According to rev-vdW-DF2, SiH2I on Co/Si-terminated CoSi(100) with preadsorbed acac (2.6 nm⁻²) (1.56 nm² cell, acac: acetylacetonate) has a Si-I bond length within the adsorbate of 2.82 Å.